Simulation summary

[harmonic transition-state theory on r2SCAN+rVV10//rev-vdW-DF2] the reaction AlH3Cl* → AlH3* + Cl* on Al-terminated RuAl(100) (remark: the same calculation in rev-vdW-DF2 missed its lab check on barriers): log10 of the forward rate constant in s⁻¹ (200 °C) = 5.4, log10 of the forward rate constant in s⁻¹ (300 °C) = 6.8, log10 of the forward rate constant in s⁻¹ (400 °C) = 7.8, log10 of the backward rate constant in s⁻¹ (300 °C, per site at unit coverages) = 10.1
[harmonic transition-state theory on optB88-vdW//rev-vdW-DF2] dissociation step *Ir(CH₂CHCH₂)(CO) → *Ir(CO) + *CH₂CHCH₂ on the (110) facet of IrAl terminated by both Al and Ir (remark: the same calculation in rev-vdW-DF2 missed its lab check on barriers): log10 of the forward rate constant in s⁻¹ (200 °C) = 0.0, log10 of the forward rate constant in s⁻¹ (300 °C) = 2.2, log10 of the forward rate constant in s⁻¹ (400 °C) = 3.7, log10 of the backward rate constant in s⁻¹ (300 °C, per site at unit coverages) = 5.7
[harmonic transition-state theory on r2SCAN+rVV10//rev-vdW-DF2] conversion of adsorbed C₂H₂ and adsorbed oxygen into adsorbed CHC and adsorbed OH on Ru(101̄1) (remark: the same calculation in rev-vdW-DF2 missed its lab check on barriers): log10 of the forward rate constant in s⁻¹ (200 °C, per site at unit coverages) = -0.3, log10 of the forward rate constant in s⁻¹ (300 °C, per site at unit coverages) = 2.1, log10 of the forward rate constant in s⁻¹ (400 °C, per site at unit coverages) = 3.7, log10 of the backward rate constant in s⁻¹ (300 °C, per site at unit coverages) = 3.8
[harmonic transition-state theory on r2SCAN+rVV10//rev-vdW-DF2] the reaction CO2* → CO* + O* on Al-terminated Al3Ta(110) (remark: the same calculation in rev-vdW-DF2 missed its lab check on barriers; the saddle has no imaginary mode on a rigid slab): log10 of the forward rate constant in s⁻¹ (200 °C) = 10.9, log10 of the forward rate constant in s⁻¹ (300 °C) = 11.3, log10 of the forward rate constant in s⁻¹ (400 °C) = 11.5, log10 of the reaction probability per collision from the gas (300 °C) = 0.0
[harmonic transition-state theory on r2SCAN+rVV10//rev-vdW-DF2] reaction Al(CH3CH(CH2)CH3)2(iPr-amd)* → Al(CH3CH(CH2)CH3)(iPr-amd)* + CH3CH(CH2)CH3* on Al/Co-terminated CoAl(110), iPr-amd: N,N'-diisopropylacetamidinate (remark: the same calculation in rev-vdW-DF2 missed its lab check on barriers; the slab's lower magnetic state isn't used; further bonds break past the saddle): log10 of the forward rate constant in s⁻¹ (200 °C) = 12.1, log10 of the forward rate constant in s⁻¹ (300 °C) = 12.3, log10 of the forward rate constant in s⁻¹ (400 °C) = 12.4, log10 of the backward rate constant in s⁻¹ (300 °C, per site at unit coverages) = 1.5, log10 of the reaction probability per collision from the gas (300 °C) = 0.0
[harmonic transition-state theory on rev-vdW-DF2] AlHCl₂* → AlCl₂* + H* on Mo(110) (remark: this method missed its lab check on barriers): log10 of the forward rate constant in s⁻¹ (200 °C) = 12.6, log10 of the forward rate constant in s⁻¹ (300 °C) = 12.7, log10 of the forward rate constant in s⁻¹ (400 °C) = 12.8, log10 of the backward rate constant in s⁻¹ (300 °C, per site at unit coverages) = 10.8, log10 of the reaction probability per collision from the gas (300 °C) = 0.0
[harmonic transition-state theory on optB88-vdW//rev-vdW-DF2] *CH₂NH₂ → *CH₂ + *NH₂ on the Si-terminated (101̄2) facet of TaSi₂ (remark: the same calculation in rev-vdW-DF2 missed its lab check on barriers): log10 of the forward rate constant in s⁻¹ (200 °C) = 0.9, log10 of the forward rate constant in s⁻¹ (300 °C) = 3.2, log10 of the forward rate constant in s⁻¹ (400 °C) = 4.8
[harmonic transition-state theory on rev-vdW-DF2] Al(CH₃)F₂(ads) → AlF₂(ads) + CH₃(ads) on Rh(211) (remark: this method missed its lab check on barriers): log10 of the forward rate constant in s⁻¹ (200 °C) = 12.5, log10 of the forward rate constant in s⁻¹ (300 °C) = 12.4, log10 of the forward rate constant in s⁻¹ (400 °C) = 12.4, log10 of the backward rate constant in s⁻¹ (300 °C, per site at unit coverages) = 7.3, log10 of the reaction probability per collision from the gas (300 °C) = 0.0